First-principles data

We ran HSE06+D3(BJ) on an O vacancy with 2 H atoms added near the interface between amorphous Al2O3 and monolayer WSe2 (1.7 Å into the amorphous Al2O3 from interface 1) (remark: one site in one model) and found that its net spin magnetic moment in charge state +1 is 1 μ_B and its maximum Hirshfeld spin moment on a single atom (Al), charge state +1 is 0.31 μ_B. We ran HSE on N_O with added H near the a-Al2O3/a-InGa3Zn2O8 interface (2.5 Å into the amorphous InGa3Zn2O8 from interface 1) (remark: one site in one model; the passivant doesn't stay bonded at the defect) and found that its net spin magnetic moment in charge state +2 is 0.00 μ_B.